Simulation summary

compound; system; functional; remark; standard Gibbs energy change at 25 °C [kJ/mol]
the aqueous conversion of [In(C2H4NO2)(H2O)4]²⁺ (octahedral, singlet, ligand bound by 1 O on N and 1 carbonyl O, protonated at amide N) to [In(C2H4NO2)(H2O)5]²⁺ (pentagonal bipyramidal, singlet, ligand bound by 1 O on N and 1 carbonyl O, protonated at amide N); "balanced by liquid water; ligand, in any protonation state: acetohydroxamate"; LC-ωPBE-D3(BJ)/SMD//B3LYP-D4 with no outer waters; not checked against measurements; 16.0
aqueous conversion of [MoO3(C2H5O2)]⁻ (tetrahedral, singlet, ligand bound by 1 alcohol O, protonated at alcohol O) to [MoO2(C2H4O2)(OH)]⁻ (trigonal bipyramidal, singlet, ligand bound by 2 alcohol O); "balanced by liquid water; ligand, in any protonation state: ethylene glycol"; r2SCAN-D4/SMD//B3LYP-D4 with no outer waters; not checked against measurements; 2.0
aqueous conversion of [InF3(H2O)4] (pentagonal bipyramidal, singlet) to [InF3(H2O)3] (octahedral, singlet); stoichiometry completed with H₂O(l); PBE0-D3(BJ)/SMD//B3LYP-D4 with no outer waters; not checked against measurements; -25.1
reaction [GeCl4(OH)(H2O)]⁻ (octahedral, singlet) → [GeCl4(OH)]⁻ (trigonal bipyramidal, singlet) in water; stoichiometry completed with H₂O(l); ωB97M-V/SMD//B3LYP-D4 with 12 explicit outer waters and a learned potential's vibrations; "not checked against measurements; unsure by about 10 kJ/mol"; 6.0
aqueous conversion of [Cu(C2H5O7P2)(OH)(H2O)2]²⁻ (square pyramidal, doublet, ligand bound by 2 phosphoryl O, protonated at alcohol O and phosphoryl O) to [Cu(C2H5O7P2)(OH)(H2O)]²⁻ (seesaw, doublet, ligand bound by 2 phosphoryl O, protonated at alcohol O and phosphoryl O); "balanced by liquid water; ligand, in any protonation state: 1-hydroxyethane-1,1-diphosphonate"; r2SCAN-D4/SMD//B3LYP-D4 with no outer waters; not checked against measurements; 5.9
aqueous conversion of [In(C4H5NO4)(H2O)4]⁺ (capped trigonal prismatic, singlet, ligand bound by 1 amine N and 2 carboxyl O) to [In(C4H5NO4)(H2O)3]⁺ (octahedral, singlet, ligand bound by 1 amine N and 2 carboxyl O); "balanced by liquid water; ligand, in any protonation state: iminodiacetate"; r2SCAN-D4/SMD//B3LYP-D4 with no outer waters; not checked against measurements; -0.1
aqueous conversion of [Zn(NCS)(H2O)5]⁺ (octahedral, singlet, ligand bound by 1 N) to [Zn(NCS)(H2O)3]⁺ (tetrahedral, singlet, ligand bound by 1 N); "balanced by liquid water; ligand, in any protonation state: thiocyanate"; r2SCAN-D4/SMD//B3LYP-D4 with no outer waters; not checked against measurements; 17.1
aqueous conversion of [Hg(C3H4N2)(H2O)5]²⁺ (distorted octahedral, singlet, ligand bound by 1 ring N, protonated at ring N) to [Hg(C3H4N2)(H2O)3]²⁺ (seesaw, singlet, ligand bound by 1 ring N, protonated at ring N); "balanced by liquid water; ligand, in any protonation state: pyrazole"; r2SCAN-D4/SMD//B3LYP-D4 with no outer waters; not checked against measurements; 5.9
aqueous conversion of [Cu(C6H4NO2)(H2O)4]⁺ (octahedral, doublet, ligand bound by 1 carboxyl O and 1 ring N) to [Cu(C6H4NO2)(H2O)3]⁺ (square pyramidal, doublet, ligand bound by 1 carboxyl O and 1 ring N); "balanced by liquid water; ligand, in any protonation state: picolinate"; r2SCAN-D4/SMD//B3LYP-D4 with no outer waters; not checked against measurements; -3.4
aqueous conversion of [Cu(C3H5NO2S)(H2O)]⁻ (distorted T-shaped, singlet, ligand bound by 1 amine N and 1 thiol S) to [Cu(C3H6NO2S)(OH)]⁻ (linear, singlet, ligand bound by 1 thiol S, protonated at amine N); "balanced by liquid water; ligand, in any protonation state: L-cysteinate"; r2SCAN-D4/SMD//B3LYP-D4 with no outer waters; not checked against measurements; -8.8
aqueous conversion of [Ce(SO4)(OH)(H2O)6] (dodecahedral, doublet, ligand bound by 1 sulfuryl O) to [Ce(SO4)(OH)(H2O)4] (octahedral, doublet, ligand bound by 1 sulfuryl O); "balanced by liquid water; ligand, in any protonation state: sulfate"; PBE0-D3(BJ)/SMD//B3LYP-D4 with no outer waters; not checked against measurements; -2.9
reaction [SnF3(OH)2(H2O)]⁻ (octahedral, singlet) → [SnF3(OH)2]⁻ (trigonal bipyramidal, singlet) in water; stoichiometry completed with H₂O(l); PBE0-D3(BJ)/SMD//B3LYP-D4 with no outer waters; not checked against measurements; 8.1
aqueous conversion of [Hf(C2H5O2)(OH)3(H2O)] (distorted octahedral, singlet, ligand bound by 1 alcohol O and 1 alcohol OH, protonated at coordinated alcohol O) to [Hf(C2H5O2)(OH)3(H2O)2] (octahedral, singlet, ligand bound by 1 alcohol O, protonated at alcohol O); "balanced by liquid water; ligand, in any protonation state: ethylene glycol"; LC-ωPBE-D3(BJ)/SMD//B3LYP-D4 with no outer waters; not checked against measurements; 11.6
aqueous conversion of [Cu(C2HO4)(H2O)2] (roughly seesaw, singlet, ligand bound by 2 carboxyl O, protonated at carboxyl O) to [Cu(C2HO4)(H2O)2] (T-shaped, singlet, ligand bound by 1 carboxyl O, protonated at carboxyl O); ligand, in any protonation state: oxalate; LC-ωPBE-D3(BJ)/SMD//B3LYP-D4 with no outer waters; not checked against measurements; 6.1
the aqueous conversion of [Cu(C7H4O3)(H2O)4] (octahedral, doublet, ligand bound by 1 carboxyl O and 1 phenolic O) to [Cu(C7H4O3)(H2O)3] (square pyramidal, doublet, ligand bound by 1 carboxyl O and 1 phenolic O); "balanced by liquid water; ligand, in any protonation state: salicylate"; ωB97M-V/SMD//B3LYP-D4 with 12 explicit outer waters and a learned potential's vibrations; "not checked against measurements; unsure by about 10 kJ/mol"; 3.0
aqueous conversion of [Fe(NH3)(OH)(H2O)3]⁺ (trigonal bipyramidal, quintet) to [Fe(NH3)(OH)(H2O)2]⁺ (tetrahedral, quintet); stoichiometry completed with H₂O(l); PBE0-D3(BJ)/SMD//B3LYP-D4 with no outer waters; not checked against measurements; 6.3
aqueous conversion of [MoO2Cl(OH)(H2O)2] (distorted octahedral, singlet) to [MoO2Cl(OH)] (tetrahedral, singlet); stoichiometry completed with H₂O(l); ωB97M-V/SMD//B3LYP-D4 with no outer waters; not checked against measurements; 6.2
aqueous conversion of [Hf(C6H5O7)(OH)3]²⁻ (octahedral, singlet, ligand bound by 1 alcohol OH and 2 carboxyl O, protonated at coordinated alcohol O) to [Hf(C6H5O7)(OH)3]²⁻ (octahedral, singlet, ligand bound by 1 alcohol O and 2 carboxyl O, protonated at carboxyl O); ligand, in any protonation state: citrate; ωB97M-V/SMD//B3LYP-D4 with 12 explicit outer waters and a learned potential's vibrations; "not checked against measurements; unsure by about 10 kJ/mol"; 9.0
aqueous conversion of [Hf(C6H5O7)(OH)2(H2O)2]⁻ (capped octahedral, singlet, ligand bound by 1 alcohol O and 2 carboxyl O, protonated at carboxyl O) to [Hf(C6H5O7)(OH)2(H2O)]⁻ (octahedral, singlet, ligand bound by 1 alcohol OH and 2 carboxyl O, protonated at coordinated alcohol O); "balanced by liquid water; ligand, in any protonation state: citrate"; ωB97M-V/SMD//B3LYP-D4 with no outer waters; not checked against measurements; -1.8
aqueous conversion of [Cu(CO3)(H2O)2]⁻ (T-shaped, singlet, ligand bound by 1 O) to [Cu(HCO3)(OH)]⁻ (linear, singlet, ligand bound by 1 O, protonated at O); "balanced by liquid water; ligand, in any protonation state: carbonate"; PBE0-D3(BJ)/SMD//B3LYP-D4 with no outer waters; not checked against measurements; -17.5
aqueous conversion of [Ce(OH)2(H2O)5]⁺ (distorted capped trigonal prismatic, doublet) to [Ce(OH)2(H2O)3]⁺ (square pyramidal, doublet); stoichiometry completed with H₂O(l); ωB97M-V/SMD//B3LYP-D4 with no outer waters; not checked against measurements; 2.0
the aqueous conversion of [Zn(C2H6O7P2)(H2O)4] (octahedral, singlet, ligand bound by 2 phosphoryl O, protonated at alcohol O and phosphoryl O ×2) to [Zn(C2H6O7P2)(H2O)3] (trigonal bipyramidal, singlet, ligand bound by 2 phosphoryl O, protonated at alcohol O and phosphoryl O ×2); "balanced by liquid water; ligand, in any protonation state: 1-hydroxyethane-1,1-diphosphonate"; PBE0-D3(BJ)/SMD//B3LYP-D4 with no outer waters; not checked against measurements; -6.2
aqueous conversion of [Fe(CN)3(H2O)3]⁻ (octahedral, quintet, ligand bound by 3 C) to [Fe(CN)3(H2O)2]⁻ (trigonal bipyramidal, quintet, ligand bound by 3 C); "balanced by liquid water; ligand, in any protonation state: cyanide"; r2SCAN-D4/SMD//B3LYP-D4 with no outer waters; "not checked against measurements; a species may have a lower form"; -14.4
aqueous conversion of [In(CHN4)(H2O)5]²⁺ (octahedral, singlet, ligand bound by 1 ring N) to [In(CHN4)(H2O)6]²⁺ (pentagonal bipyramidal, singlet, ligand bound by 1 ring N); "balanced by liquid water; ligand, in any protonation state: tetrazolate"; LC-ωPBE-D3(BJ)/SMD//B3LYP-D4 with no outer waters; not checked against measurements; 18.4